First-principles data

| Compound | Space group | System | Method | Remark | Result |
|---|---|---|---|---|---|
| monoclinic HfO2 | P21/c | interstitial N, charge 0, spin 1/2, about C1 symmetry, nucleus: Hf with 7 O at 2.07 to 2.30 Å and 1 N at 2.21 Å, 2.21 Å from the atom with the most spin | HSE06 | - | net spin on the atom (in its Voronoi cell) -0.007 electrons; net d spin on the atom (in its PAW sphere) -0.008 electrons |
| Si (elemental silicon) | - | zinc–vacancy pair, charge -2, spin 1, about C3v symmetry, nucleus: Si with 4 Si at 2.35 to 2.37 Å, 2.37 Å from the atom with the most spin, mean of 6 alike | DD-PBE0 on HSE06 geometries | - | net spin on the atom (in its Voronoi cell) 0.041 electrons |
| beta-carborundum | - | silicon vacancy, 3C polytype, charge +1, spin 1/2, about C2v symmetry, nucleus: C with 4 Si at 1.89 to 1.90 Å, 2.94 Å from the atom with the most spin, mean of 4 alike | r2SCAN on HSE06 geometries | a lower, rearranged state exists; the state is in doubt; may be spin-contaminated | net spin on the atom (in its Voronoi cell) 0.041 electrons |